First-principles data

Within r2SCAN+rVV10, C<sub>6</sub>H<sub>17</sub>NO<sub>2</sub>P<sub>2</sub> in P-1 is found to have an electrons per atom (filled shells, C 2p) of 3.4, a band centre from the valence band top (filled shells, C 2p) of -4.76 eV, an electrons per atom (filled shells, H 1s) of 0.6, a band centre from the valence band top (filled shells, H 1s) of -5.01 eV, an electrons per atom (filled shells, P 3p) of 1.6 and a band centre from the valence band top (filled shells, P 3p) of -4.54 eV.

Within DFT-r2SCAN, LaMg4Cu2 in P42/mnm is found to have a colour CIELAB (L*) of 89, a colour CIELAB (a*) of -4, a colour CIELAB (b*) of 7 and a colour CIELAB (C*) of 8.

Within DFT-r2SCAN, Ba2Ag2ZnO2Se2 in Cmce is found to have a field gradient Vzz (Ag) of -1.34 ×10²¹ V/m², a field gradient's asymmetry (Ag) of 0.06, a field gradient Vzz (Ba) of 1.65 ×10²¹ V/m², a field gradient's asymmetry (Ba) of 0.00, a quadrupole coupling size (Ba) of 9.40 MHz and a highest NQR line (Ba) of 4.70 MHz.

SrMg<sub>3</sub>Zn in P2<sub>1</sub>/m was studied in DFT-r2SCAN, where its reflectance (450 nm) equals 73 %, its reflectance (550 nm) equals 74 %, its reflectance (633 nm) equals 75 % and its reflectance (650 nm) equals 75 %.